According to HSEsol+SOC, tetragonal Nb₅In (space group P4/mmm, no. 123) has a near-Fermi-level density of states (DOS, window half-width ≈ 0.2 eV) of 0.633 states/eV per atom.

At the r2SCAN+D3(BJ) level, the Pt_Sn⁰ defect in trigonal HfSnPtS₆ (space group P3m1, no. 156) (pure-element reservoirs, 36-atom supercell) shows a formation enthalpy of 0.03 eV.